Calculated properties

(0001)-oriented beta-Si3N4 with surface concentrations of 6.0 NH2/nm2 and 6.0 NH/nm2, reaction N-Ta(NtBu)(NEt2)2* + N2H4 → N-Ta(NtBu)(NEt2)(NHNH2)* + HNEt2 (co-reactant's ligand exchange; following N-H* + Ta(NtBu)(NEt2)3 → N-Ta(NtBu)(NEt2)2* + HNEt2; the grafted Ta is bonded to one NH of the surface), slab area 1.50 nm² per cell by r2SCAN+rVV10 => d_Ta–N (newly formed bond, final state) 1.98 angstrom